Calculated properties

Calculations on the band of the Ge-B stretch of BH2 bonded to Ge and Si (mixed with the bend of SiH bonded to B and two Si; one mode per cell) at the reacting site after the step BH3(g) → BH2* + H* (at the two atoms of one dimer (bare Si and bare Ge)) on otherwise H-covered Si(001)-2×1 (2.4 nm² cell) with r²SCAN+rVV10 (remark: the product may have lower forms) yield a bond length averaged over the stretching bonds of 1.990 angstrom, an axial component of the bond's Cartesian interatomic force constant of 11.2 eV/Å² and a weight of the assigned motion in the band of 47 %.

With rev-vdW-DF2, we obtain for the band of the O-H stretch of hydrogen-bonded OH bonded to Si (the 2nd highest in wavenumber of 3 such; one mode per cell) at the reacting site after the step O-H* + SiMe3(NMe2) → O-SiMe2(NMe2)* + CH4 on amorphous SiO2 with 4.1 OH per nm² (1.5 nm² cell) (remark: one small patch, and a learned potential made the glass; the product may have lower forms) a bond length averaged over the stretching bonds of 0.996 angstrom.